DFT results

Within r²SCAN, LaNi2BiAs (space group P4/nmm) is found to have a CIELAB lightness L* of 74, a CIELAB a* of -1, a b* (CIELAB color) of 6 and a chroma in the CIE L*a*b* colour space of 6.
Within r²SCAN, Er6Zn23 (space group #225) is found to have a shear modulus of 49.9 GPa, a modulus of elasticity in tension of 126 GPa, a Poisson coefficient of 0.26, a density ρ of 8.59 g/cm³, a B of 88.6 GPa and an A_U of 0.32.
Within r²SCAN, Hf2In3 (space group #83) is found to have a volume per atom of 22 Å³ per atom.
Within r²SCAN, HfNi4Sn (space group #216) is found to have a saturation magnetisation μ_0M_s of 0.060 T and a spin polarization at E_F of 28 %.
Mn5Si3O12 (space group I41/a) was studied in r²SCAN+U, where its electron DOS mass m_de equals 4.5 m0, its effective density of states in the conduction band at 300 K equals 2.4e+20 cm⁻³, its energy separation to the next conduction band of the same spin equals 0.00 eV, its E_CBM(opposite spin) − E_CBM equals 1.83 eV, its valence-band hole effective mass equals 18 m0 and its hole density-of-states effective mass equals 6.1 m0.
BaMgBe2F8 (space group #12) was studied in r²SCAN, where its electron DOS mass m_de equals 0.62 m0, its effective density of states in the conduction band at 300 K equals 1.2e+19 cm⁻³, its energy distance from the lowest conduction band to the next equals 1.35 eV, its valence-band hole effective mass equals 4.7 m0, its hole density-of-states effective mass equals 6.5 m0 and its N_V (300 K) equals 4.1e+20 cm⁻³.
Within r²SCAN+rVV10, Pd2AuTe4 (space group #12) is found to have a shear modulus of 17.4 GPa, a modulus of elasticity in tension of 48.4 GPa, a Poisson coefficient of 0.39, a density ρ of 8.96 g/cm³, a B of 71.5 GPa and an A_U of 0.37.
Within r²SCAN, LaRuPtGa2 (space group #129) is found to have a Ru–Ga nearest-neighbor distance of 2.50 Å, a Pt–Ga nearest-neighbor distance of 2.53 Å and a La–Ru nearest-neighbor distance of 3.12 Å.